Computed values

formula	system	theory	remark	result
gaseous B(NH2)3	name: triaminoborane	PBE0-D3(BJ)//ωB97X-D3(BJ)	-	vertical ionization energy 8.84 eV
gaseous SrCl2	name: strontium dichloride	B2GP-PLYP-D3(BJ)//ωB97X-D3(BJ)	not checked against measurements	vertical ionization energy 10.23 eV; adiabatic ionization energy 9.27 eV; vertical electron affinity 0.97 eV; adiabatic electron affinity 1.11 eV; anion vertical detachment energy 1.24 eV
gaseous GaCl3(NH3)	name: amminetrichlorogallium	B2GP-PLYP-D3(BJ)//ωB97X-D3(BJ)	not checked against measurements	vertical ionization energy 10.89 eV; adiabatic ionization energy 10.24 eV; vertical electron affinity 0.15 eV; adiabatic electron affinity (the anion is in loosely held pieces) 0.80 eV; anion vertical detachment energy (the anion is in loosely held pieces) 3.43 eV
gaseous BO	name: boron monoxide	r²SCAN-D4//ωB97X-D3(BJ)	not checked against measurements	vertical ionization energy 13.28 eV; adiabatic ionization energy 13.28 eV; vertical electron affinity 2.25 eV; anion vertical detachment energy 2.33 eV
gaseous BN	name: boron mononitride	CCSD(T)//ωB97X-D3(BJ)	not checked against measurements	vertical ionization energy 11.66 eV; vertical electron affinity 3.12 eV; anion vertical detachment energy 3.22 eV
gaseous Mo(O)H2	name: dihydridooxomolybdenum	B2GP-PLYP-D3(BJ)//ωB97X-D3(BJ)	not checked against measurements	vertical ionization energy 9.45 eV; adiabatic ionization energy 8.16 eV; vertical electron affinity 1.23 eV
gaseous SeH(NHMe)	name: hydrido(methylamido)selenium	B2GP-PLYP-D3(BJ)//ωB97X-D3(BJ)	not checked against measurements	vertical ionization energy 9.07 eV; adiabatic ionization energy 7.95 eV; adiabatic electron affinity (the anion is in loosely held pieces) 0.34 eV; anion vertical detachment energy (the anion is in loosely held pieces) 2.50 eV
gaseous Pd(hfac)	name: (hexafluoroacetylacetonato)palladium	PBE0-D3(BJ)//ωB97X-D3(BJ)	not checked against measurements	vertical ionization energy 9.13 eV; adiabatic ionization energy 8.69 eV; vertical electron affinity 1.41 eV; adiabatic electron affinity 1.72 eV; anion vertical detachment energy 2.56 eV